HSE predicts that tetragonal MnFe₃ in No. 123 has a net magnetization of 2.91 μB/atom.
r2SCAN0 gives rhombohedral potassium tribromide in No. 166 a cell volume per atom of 46.4 Å³/atom.
LDA gives MgHg2ZnTe4 in R3m an average DOS within approximately ±0.2 eV of the Fermi level of 0.466 states/eV per atom.
r²SCAN gives cubic NaSrHfNbO₆ in No. 216 ((001) biaxial strain, ε_∥ = +3%, ε_⊥ = 0) a CBM effective mass of 0.57 m_e.
GGA-PBEsol gives tetragonal Y₂OsPt₃Si₄ in No. 115 a cell volume per atom of 16.7 Å³/atom.
SCAN gives Ca2AlGaN2 in P4mm (remark: doubtful: the k-mesh, or the interpolation on it, may be too coarse) an average DOS within approximately ±0.2 eV of the Fermi level of 0.138 states/eV per atom.
r2SCAN+D3(BJ) gives monoclinic GeH₃BCl₅NSi in No. 11 a ΔE_f of -0.85 eV/atom.
sX-LDA predicts that Li2BeSiTe4 in P1 (+4.5% biaxial strain in the (001) plane, other dimensions held) has a calculated smallest direct gap of 0.995 eV.